First-principles data

formula & symmetry & case & theory & remark & result \\
\hline
AuIn3 & - & (100) film, about 10 Å thick, with Sn for the outermost In & DFT (r2SCAN) & - & N(E) within ~0.2 eV of EF 0.443 states/eV per atom \\
Bi4Hf3Ti & Pmmn, #59 & free-standing 2D crystal, 2 layers & r²SCAN+SOC & doubtful & N(E) within ~0.2 eV of EF 0.632 states/eV per atom \\
Hf2GaC & R-3m & - & hybrid DFT (HSE06) & - & N(E) within ~0.2 eV of EF 0.231 states/eV per atom; avg. Fermi velocity vF 7.219 10⁵ m/s \\
AsRhSr & P213, #198 & (001)-oriented surface, 6.5 Å film & DFT (r2SCAN) & - & N(E) within ~0.2 eV of EF 0.589 states/eV per atom \\
Al3CuRu2 & P4/nmm, #129 & (100)-oriented surface, 4.2 Å film & HSE12s & - & N(E) within ~0.2 eV of EF 0.484 states/eV per atom \\
AlIn2Sb3 & Pmmn, #59 & (010)-oriented surface, 11.7 Å film & WC & doubtful & N(E) within ~0.2 eV of EF 0.331 states/eV per atom \\
Co2Fe & C2/m, #12 & - & PBEsol+SOC & - & N(E) within ~0.2 eV of EF 0.930 states/eV per atom; max. atomic spin moment ms 2.594 μB; maximum on-site orbital magnetic moment (absolute value) 0.072 μB \\
O4TaZr & P21/c, #14 & (001)-oriented surface, 5.3 Å film & DFT (PBEsol) & - & N(E) within ~0.2 eV of EF 0.495 states/eV per atom \\
AlMo & - & thin film exposing the (100) face, about 8 Å thick, with Pt for the outermost Al & hybrid DFT (HSE06) & - & N(E) within ~0.2 eV of EF 0.397 states/eV per atom \\
Mg2RhSi & P63/mmc, #194 & (10-10)-oriented surface, 3.6 Å film & DFT (PBEsol) & doubtful & N(E) within ~0.2 eV of EF 0.377 states/eV per atom \\
La3Ni & Pnma, #62 & (100)-oriented surface, 3.5 Å film & DFT (r2SCAN) & - & N(E) within ~0.2 eV of EF 1.816 states/eV per atom \\
Al2Cu3 & R-3m, #166 & - & DFT (PBEsol) & - & N(E) within ~0.2 eV of EF 0.269 states/eV per atom \\
Mn2Hg5 & P4/mbm & (100) surface, 9.7 Å film & HSEsol & - & N(E) within ~0.2 eV of EF 0.355 states/eV per atom; spin polarization P close to the Fermi level -7.56 %; max. atomic spin moment ms 4.480 μB \\
Pt2Ta & I4/mmm, #139 & (110)-oriented surface, 7.2 Å film & DFT (PBEsol) & - & N(E) within ~0.2 eV of EF 0.559 states/eV per atom \\
IrRhTa & P63/mmc, #194 & - & DFT (PBEsol) & - & N(E) within ~0.2 eV of EF 0.693 states/eV per atom; Hill-averaged shear modulus GH 114.2 GPa; Young's modulus (Voigt–Reuss–Hill average) 304.1 GPa; elastic constant C11 503.9 GPa; elastic constant C12 266.7 GPa; elastic constant C13 160.2 GPa \\
Cu5Mg & C2/m, #12 & (100)-oriented surface, 3.9 Å film & WC & - & N(E) within ~0.2 eV of EF 0.329 states/eV per atom \\
RbMnVCl6 & P312 & - & DFT (LDA) & - & N(E) within ~0.2 eV of EF 0.793 states/eV per atom; spin polarization P close to the Fermi level 100 %; max. atomic spin moment ms 4.277 μB \\
CrMo3Nb4 & P4/mmm, #123 & (110)-oriented surface, 4.5 Å film & DFT (r2SCAN) & - & N(E) within ~0.2 eV of EF 0.991 states/eV per atom; spin polarization P close to the Fermi level 4.67 %; max. atomic spin moment ms 2.585 μB \\
SnTe5 & - & (100) film, about 11 Å thick & DFT (LDA) & doubtful & N(E) within ~0.2 eV of EF 0.539 states/eV per atom \\
BaPt4Si4 & - & thin film exposing the (100) face, about 13 Å thick (on the ordered crystal's own axes), with Ir for the outermost Pt & HISS+SOC & doubtful & N(E) within ~0.2 eV of EF 0.238 states/eV per atom \\
AgInLaSr & - & thin film exposing the (110) face, about 8 Å thick & DFT (r2SCAN) & - & N(E) within ~0.2 eV of EF 0.773 states/eV per atom \\
La2PtSi2 & C2/m, #12 & (010)-oriented surface, 4.3 Å film & TM & - & N(E) within ~0.2 eV of EF 0.762 states/eV per atom \\
ζ′-Au5Sn & - & (10-10)-oriented surface, 8.8 Å film & optPBE-vdW & - & N(E) within ~0.2 eV of EF 0.289 states/eV per atom \\
Ca2Ir2La3 & C2/m, #12 & (110)-oriented surface, 11.2 Å film & DFT (r2SCAN) & - & N(E) within ~0.2 eV of EF 0.784 states/eV per atom \\